Simulation summary

When a surface Ti atom (bonded to H and 5 N; 0.1 Å above the adsorbate-free surface's top heavy atom) beside the adsorbed product of the step H2S → SH* + H* (H2S dissociates at a bond to H) on pristine TiN(100) (areal coverage of 0.86 per square nanometer) is calculated with r²SCAN on r²SCAN+rVV10 geometries (remark: the product may have lower forms), the atoms-in-molecules (AIM) charge on Ti in the ground state is 1.89 e and the Bader charge of Ti with the core hole (hole charge included) is 1.51 e.